Computed values

HSE06 + spin-orbit coupling predicts that mobile electrons in RbCO₂N₅ [Cc] (remark: The electrons are so heavy that they may hop rather than move in bands, which the calculation assumes) has a thermoelectric power at 900 K and a carrier density of 1e+18 cm⁻³ of -825 uV/K, a thermoelectric power at 900 K and a carrier density of 1e+19 cm⁻³ of -627 uV/K, a thermoelectric power at 900 K and a carrier density of 1e+20 cm⁻³ of -428 uV/K and a thermoelectric power at 900 K and a carrier density of 1e+21 cm⁻³ of -225 uV/K.

r2SCAN + spin-orbit coupling predicts that mobile electrons in GeP₂Se₆ [R3] (remark: The undoped crystal's own electrons and holes change the coefficient by 10 μV/K or more up to 10¹⁸ per cm³ at 600 K and up to 10¹⁹ at 900 K, and the second set's often at heavier doping and lower temperature too. Those values hang on the gap, and on giving electrons and holes the same relaxation time. r2SCAN usually makes a gap too narrow. HSE06 gives these bands a gap of 1.01 eV) has a thermoelectric power at 900 K and a carrier density of 1e+18 cm⁻³ of -236 uV/K, a thermoelectric power at 900 K and a carrier density of 1e+19 cm⁻³ of -299 uV/K, a thermoelectric power at 900 K and a carrier density of 1e+20 cm⁻³ of -212 uV/K and a thermoelectric power at 900 K and a carrier density of 1e+21 cm⁻³ of -110 uV/K.